CuHg₂InSe₄ (space group Cm) by r2SCAN+rVV10 -> phonon mean free path at which the normalized cumulative κ_L reaches 0.5 (BTE with r2SCAN, T = 300 K) 4.8 nm, relative weight of four-phonon processes in the scattering of heat-conducting phonons at room temperature (r2SCAN Boltzmann transport) 34.4 %
AgInPo₄Zn₂ (space group I-42m) by r2SCAN -> phonon mean free path at which the normalized cumulative κ_L reaches 0.5 (BTE with r2SCAN, T = 300 K) 72.9 nm, relative weight of four-phonon processes in the scattering of heat-conducting phonons at room temperature (r2SCAN Boltzmann transport) 30.0 %
BiSb₃Te₆ (space group R3m) by r2SCAN+rVV10 -> phonon mean free path at which the normalized cumulative κ_L reaches 0.5 (BTE with r2SCAN, T = 300 K) 15.1 nm, isotopically pure average lattice thermal conductivity at room temperature (r2SCAN, BTE) 1.26 W/m-K, relative weight of four-phonon processes in the scattering of heat-conducting phonons at room temperature (r2SCAN Boltzmann transport) 8.3 %
Na4GaAl2Si3O12Br (space group Cc) by r2SCAN -> phonon mean free path at which the normalized cumulative κ_L reaches 0.5 (BTE with r2SCAN, T = 300 K) 85.0 nm, relative weight of four-phonon processes in the scattering of heat-conducting phonons at room temperature (r2SCAN Boltzmann transport) 19.0 %